Simulation summary

formula	system	functional	remark	result
CH3C(CH2)(CH3)NH2* dissociation to CH3C(CH)(CH3)NH2* + H* at the (110) surface of molybdenum	-	rev-vdW-DF2	-	C-H bond length in the transition state (breaking bond) 1.52 angstrom; absolute value of the transition-state imaginary frequency, frozen slab 1042 cm^-1; Q_ads^TS (Bader, net) -0.69 e; ZPE(TS) − ZPE(reactant state) -0.16 eV
cyclo[C(CHCH)CHCHCHCH]* → cyclo[C(CHC)CHCHCHCH]* + H* on Ni(111)	-	rev-vdW-DF2	-	C-H bond length in the transition state (breaking bond) 1.77 angstrom; absolute value of the transition-state imaginary frequency, frozen slab 712 cm^-1; Q_ads^TS (Bader, net) -0.75 e; ZPE(TS) − ZPE(reactant state) -0.12 eV
H-elimination step cyclo[CH2CH2CH2CH2CH]* → cyclo[CH2CH2CH2CHCH]* + H* on a RhAl(110) slab with Al/Rh termination	-	rev-vdW-DF2	-	C-H bond length in the transition state (breaking bond) 1.35 angstrom; absolute value of the transition-state imaginary frequency, frozen slab 267 cm^-1; Q_ads^TS (Bader, net) -0.10 e; ZPE(TS) − ZPE(reactant state) -0.11 eV
the reaction CH3CHCH* → CH3CCH* + H* on Al-terminated γ-TiAl(110)	-	rev-vdW-DF2	the saddle is mainly another motion than the bond's breaking	C-H bond length in the transition state (breaking bond) 1.19 angstrom; absolute value of the transition-state imaginary frequency, frozen slab 65 cm^-1; Q_ads^TS (Bader, net) -2.00 e; ZPE(TS) − ZPE(reactant state) -0.07 eV
bond-breaking step HCOO* → CO2* + hydrogen adatom on rhodium (111) with a preadsorbed CO density of 6.0 nm⁻²	1.01 nm² cell	rev-vdW-DF2	the barrier may be too high, as the path starts above the reactants' lowest state	C-H bond length in the transition state (breaking bond) 1.39 angstrom; absolute value of the transition-state imaginary frequency, frozen slab 262 cm^-1; Q_ads^TS (Bader, net) -0.29 e; ZPE(TS) − ZPE(reactant state) -0.17 eV
cyclo[CH2CH2CHCHCH2CHCHCH]* → cyclo[CH2CHCHCH2CHCHCHCH]* + H* on Cu(111)	-	rev-vdW-DF2	-	C-H bond length in the transition state (breaking bond) 1.59 angstrom; absolute value of the transition-state imaginary frequency, frozen slab 932 cm^-1; Q_ads^TS (Bader, net) -0.33 e; ZPE(TS) − ZPE(reactant state) -0.19 eV
the reaction cyclo[CH2CH2CH2CH2CH2CH2]* → cyclo[CH2CH2CH2CH2CH2CH]* + H* on Si-terminated TiSi(210) (axes b < c < a)	-	rev-vdW-DF2	-	C-H bond length in the transition state (breaking bond) 1.81 angstrom; absolute value of the transition-state imaginary frequency, frozen slab 830 cm^-1; Q_ads^TS (Bader, net) -0.55 e; ZPE(TS) − ZPE(reactant state) -0.21 eV
Ir(CH2CHCH2)2 + O → Ir(CH2CHCH2)(CH2CHCH) + OH reaction with all species adsorbed on Ir(111)	-	rev-vdW-DF2	the barrier may be far too high, as the path may not begin at the reactant's lowest pose	C-H bond length in the transition state (breaking bond) 1.32 angstrom; transition-state H–O distance for the bond being formed 1.29 angstrom; absolute value of the transition-state imaginary frequency, frozen slab 1313 cm^-1; Q_ads^TS (Bader, net) -0.41 e; ZPE(TS) − ZPE(reactant state) -0.12 eV
the reaction CH2ICO* + O* → CHICO* + OH* on Ru(0001)	-	rev-vdW-DF2	the barrier may be too low, as DFT didn't follow the whole path; a reactant or product has no intact minimum	C-H bond length in the transition state (breaking bond) 1.60 angstrom; transition-state H–O distance for the bond being formed 1.10 angstrom; absolute value of the transition-state imaginary frequency, frozen slab 467 cm^-1; Q_ads^TS (Bader, net) -1.17 e
CH2NH_ads → CHNH_ads + H_ads on aluminum-terminated Al3Ti(110)	-	rev-vdW-DF2	-	C-H bond length in the transition state (breaking bond) 1.59 angstrom; absolute value of the transition-state imaginary frequency, frozen slab 751 cm^-1; Q_ads^TS (Bader, net) -1.95 e; ZPE(TS) − ZPE(reactant state) -0.16 eV
reaction Co(Me-amd)* + O* → Co(CH3NC(CH3)NCH2)* + OH* on Co(0001)	Me-amd: N,N'-dimethylacetamidinate	rev-vdW-DF2	-	C-H bond length in the transition state (breaking bond) 1.48 angstrom; transition-state H–O distance for the bond being formed 1.15 angstrom; absolute value of the transition-state imaginary frequency, frozen slab 1202 cm^-1; Q_ads^TS (Bader, net) -1.16 e; ZPE(TS) − ZPE(reactant state) -0.21 eV
CH3CHCH* → CH2CHCH* + H* step on the Si-terminated IrSi(011) slab (axes b < a < c)	-	rev-vdW-DF2	-	C-H bond length in the transition state (breaking bond) 1.57 angstrom; absolute value of the transition-state imaginary frequency, frozen slab 773 cm^-1; Q_ads^TS (Bader, net) -1.05 e; ZPE(TS) − ZPE(reactant state) -0.15 eV
reaction cyclo[CH2CH2CH2CH2CH]* → cyclo[CH2CH2CH2CHCH]* + H* on Si-terminated C49-TiSi2(021) (axes a < c < b)	-	rev-vdW-DF2	the barrier may be too low, as DFT didn't follow the whole path	C-H bond length in the transition state (breaking bond) 1.85 angstrom; absolute value of the transition-state imaginary frequency, frozen slab 433 cm^-1; Q_ads^TS (Bader, net) -1.37 e; ZPE(TS) − ZPE(reactant state) -0.18 eV
CH4(ads) → CH3(ads) + H(ads) on NiAl(110) with mixed Al/Ni termination	-	rev-vdW-DF2	-	C-H bond length in the transition state (breaking bond) 1.61 angstrom; absolute value of the transition-state imaginary frequency, frozen slab 1029 cm^-1; Q_ads^TS (Bader, net) -0.24 e; ZPE(TS) − ZPE(reactant state) -0.14 eV
CHOH* dissociation to COH* + H* at the (110) surface of tungsten	-	rev-vdW-DF2	-	C-H bond length in the transition state (breaking bond) 1.32 angstrom; absolute value of the transition-state imaginary frequency, frozen slab 150 cm^-1; Q_ads^TS (Bader, net) -0.83 e; ZPE(TS) − ZPE(reactant state) -0.08 eV
CH3NH2_ads → CH2NH2_ads + H_ads on aluminum-terminated Al3Ta(110)	-	rev-vdW-DF2	-	C-H bond length in the transition state (breaking bond) 1.50 angstrom; absolute value of the transition-state imaginary frequency, frozen slab 1363 cm^-1; Q_ads^TS (Bader, net) -0.75 e; ZPE(TS) − ZPE(reactant state) -0.18 eV